Simulation summary

| Formula | System | Functional | Remark | Result |
|---|---|---|---|---|
| Gd-doped m-ZrO₂ (P21/c), 12.5 cat% Gd, with 3.12% compensating O vacancies | clamped to the polar phase's (001) plane at 0% biaxial strain, in its own lowest orientation, one quasi-random Zr28Gd4O62 cell | r2SCAN | not checked against measurements | average clamped static dielectric constant 20.0; static relative permittivity perpendicular to the film plane, strain held fixed, long axis along the normal and twofold axis lying in the plane 17.3; ε∞ (mean) 4.73; smallest principal static relative permittivity, strain-clamped 17.1; intermediate principal value of the clamped static dielectric tensor 21.2; maximum principal static dielectric constant, strain-clamped 21.8 |
| the gas-phase ligand exchange TiCl4 + AlH(CH3)2 → TiHCl3 + Al(CH3)2Cl | - | collision-limit rate theory on PW6B95-D3(BJ)//ωB97X-D3(BJ) | not checked against measurements; no saddle was found, and the real rate may be far lower | log10 of an upper limit on the rate constant (cm³ molecule⁻¹ s⁻¹) at 100 °C in the high-pressure limit -9.6; log10 of an upper limit on the rate constant (cm³ molecule⁻¹ s⁻¹) at 200 °C in the high-pressure limit -9.5; log10 of an upper limit on the rate constant (cm³ molecule⁻¹ s⁻¹) at 300 °C in the high-pressure limit -9.5; log10 of an upper limit on the rate constant (cm³ molecule⁻¹ s⁻¹) at 400 °C in the high-pressure limit -9.4 |
| a-SiO₂ | one H2O molecule | transition-state theory on r²SCAN on r²SCAN+rVV10 geometries | the same calculation in r2SCAN+rVV10 missed its lab check on average over such films; a learned potential made the glass; uncertain by an order of magnitude or more; a real film may be far more permeable; in some cells what the saddle joins is unconfirmed, or the barrier is only a lower bound for its path, or the gas only turns or shifts at the saddle, or one of the path's saddles is unconfirmed, so the barrier may be too low, or the top is approximate, as no saddle converged, or a lower path may be missing | log10 P (P in mol m⁻¹ s⁻¹ Pa⁻¹, dilute gas, 200 °C, median of 5 cells) -19.5; log10 P (P in mol m⁻¹ s⁻¹ Pa⁻¹, dilute gas, 400 °C, median of 5 cells) -18.1; log10 P (P in mol m⁻¹ s⁻¹ Pa⁻¹, dilute gas, 900 °C, median of 5 cells) -16.6 |
| Si | tin on a lattice site complexed with a monovacancy (Sn_Si–V_Si), charge -1, spin 1/2, about C2h symmetry, nucleus: Si with 4 Si at 2.35 to 2.36 Å, 3.89 Å from the atom with the most spin, mean of 4 alike | HSE06 | sensitive to the k-mesh; the isotropic part lacks core polarization | isotropic hyperfine constant a(²⁹Si) -9.12 MHz; b(²⁹Si) (A∥ = a + 2b) -2.24 MHz |